{"formula": "Be4NiO5", "sg": "Pmn21", "xc": "r²SCAN+U", "shear modulus [GPa]": 140.1, "Young's modulus [GPa]": 345}
{"formula": "PtSe", "sg": "R-3m", "xc": "DFT-LDA", "shear modulus [GPa]": 31, "Young's modulus [GPa]": 82}
{"formula": "Li2Ti5Se8", "sg": "Cm", "xc": "r2SCAN meta-GGA", "shear modulus [GPa]": 39, "Young's modulus [GPa]": 96}
{"formula": "ZrReB3", "sg": "Cmcm", "xc": "r2SCAN meta-GGA", "shear modulus [GPa]": 215, "Young's modulus [GPa]": 515}